## shorted Hf0.5Zr0.5O2-based FeCAP (Pca21 phase, (111) orientation) with Ir(111) electrodes, 10 cation planes thick, ordered alloy, fcc Ir strained to fit the film, abrupt single-domain model, polarization counted from cubic fluorite
TASK on r2SCAN+rVV10 geometries results
remark: not checked against measurements
out-of-plane electric field in the film (negative if it opposes the polarization): 0.6 MV/cm

## ferroelectric Pca2_1 Hf0.5Zr0.5O2(111) film sandwiched between Re(0001) electrodes under short-circuit conditions, 6 cation planes thick, ordered alloy, hcp Re strained to fit the film, abrupt single-domain model, polarization counted from cubic fluorite
RPBE on r2SCAN+rVV10 geometries results
remark: not checked against measurements
out-of-plane electric field in the film (negative if it opposes the polarization): 1.0 MV/cm

## a shorted capacitor of polar (Pca21) Hf0.5Zr0.5O2 (001) between Ta-ended TaN(111) electrodes, 10 cation planes thick, ordered alloy, rock-salt TaN strained to fit the film, abrupt single-domain model, polarization counted from cubic fluorite
LDA on r2SCAN+rVV10 geometries results
remark: not checked against measurements; an electrode reconstructed
out-of-plane electric field in the film (negative if it opposes the polarization): 3.2 MV/cm

## wurtzite Al0.86B0.14N(0001) slab between two MoSi2(110) contacts held at equal potential, 8 cation planes thick, ordered alloy with zigzag chains of the rarer cation, tetragonal MoSi2 strained to fit the film, abrupt single-domain model
r2SCAN+rVV10 results
remark: not checked against measurements; an electrode reconstructed
out-of-plane electric field in the film (negative if it opposes the polarization): -2.2 MV/cm